Simulation summary

We ran r2SCAN+D3(BJ)+SOC on a (100) slab of SnPt2MgSr in I-4m2, No. 119 (4.3 Å slab) and found that its surface energy is 1.2 J/m². When a (110) slab of Ir8Mg in I4/mmm, No. 139 (11.5 Å slab) is calculated with r²SCAN, the surface energy is 3.0 J/m². We ran HSE06 on the (110) surface of LaScAl2 in P4/mmm (5.0 Å film) (remark: doubtful: it includes the strain energy of another functional's geometry) and found that its surface energy is 1.1 J/m². When a (110) slab of SnFeRuZr in F-43m, No. 216 (4.4 Å slab) is calculated with PBEsol, the surface energy is 1.9 J/m². We ran PBEsol on a (0001) slab of NpCl3 in P63/m, No. 176 (4.2 Å slab) and found that its surface energy is 0.1 J/m². When a (010) slab of ordered In0.5Ga0.5As0.75Sb0.25 in Cm, No. 8 (4.2 Å slab) is calculated with r²SCAN, the surface energy is 0.4 J/m². When a (0001) slab of In3ZnAg3 in P63/mmc, No. 194 (8.9 Å slab) is calculated with HSE06 (remark: doubtful: it includes the strain energy of another functional's geometry), the surface energy is 0.7 J/m². When a (010) slab of AcCN2F in P21/m, No. 11 (8.2 Å slab) is calculated with SevenNet-0 (machine-learned potential), the surface energy is 0.5 J/m². When a (010) slab of GaCuAu4 in Cmmm, No. 65 (5.4 Å slab) is calculated with r2SCAN+D3(BJ)-ATM, the surface energy is 1.1 J/m². We ran PBEsol on a (11-20) slab of GaZn2Y3 in P-3m1, No. 164 (10.0 Å slab) and found that its surface energy is 1.2 J/m². When a (110) slab of Zn2IrY8 in C2/m, No. 12 (9.6 Å slab) is calculated with HSE12s (remark: doubtful: it includes the strain energy of another functional's geometry), the surface energy is 1.0 J/m². We ran r2SCAN+D3(BJ) on a (10-10) slab of ZrYP2 in R-3m, No. 166 (6.6 Å slab) and found that its surface energy is 2.3 J/m². We ran GAM on a (010) slab of ordered K0.6Na0.4I in Immm, No. 71 (10.3 Å slab) (remark: doubtful: it includes the strain energy of another functional's geometry) and found that its surface energy is 0.1 J/m². We ran HSE06 on a (001) slab of NiSe in P42/mnm, No. 136 (10.7 Å slab) (remark: doubtful: it includes the strain energy of another functional's geometry) and found that its surface energy is 0.6 J/m². We ran HSE06 on the (100) surface of CoPtNi2 in I4/mmm (5.4 Å film) (remark: doubtful: it includes the strain energy of another functional's geometry) and found that its surface energy is 1.7 J/m². We ran PET-OMat-S (machine-learned potential) on a (010) slab of Ni6PdFe3 in P21/m, No. 11 (8.1 Å slab) and found that its surface energy is 1.9 J/m². We ran SevenNet-0 (machine-learned potential) on a (100) slab of SnCu3Pt4 in I4/mmm, No. 139 (8.0 Å slab) and found that its surface energy is 1.4 J/m². When a (100) slab of V3Sc2O8 in C2/m, No. 12 (14.9 Å slab) is calculated with MACE-MPA-0 (machine-learned potential), the surface energy is 1.2 J/m². When the (110) surface of CaY2Cu in P4/mmm (7.4 Å film) is calculated with PBEsol, the surface energy is 0.8 J/m². We ran HSE06 on the (100) surface of LaBS3 in P21/m (5.0 Å film) and found that its surface energy is 0.1 J/m². When the (110) surface of Sc2NiAl in P4/mmm (4.5 Å film) is calculated with LDA (remark: doubtful: it includes the strain energy of another functional's geometry), the surface energy is 1.6 J/m². When a (100) slab of TaYN2O in Pnma, No. 62 (11.4 Å slab) is calculated with r2SCAN+rVV10 (remark: doubtful: it includes the strain energy of another functional's geometry), the surface energy is 1.9 J/m². When a (001) slab of scheelite VEuO4 (11.3 Å slab) is calculated with PET-OMat-S (machine-learned potential), the surface energy is 0.5 J/m². We ran Stillinger-Weber (force field) on the (100) surface of Cd2Zn3Se5 in I-4m2 (8.2 Å film) and found that its surface energy is 0.9 J/m².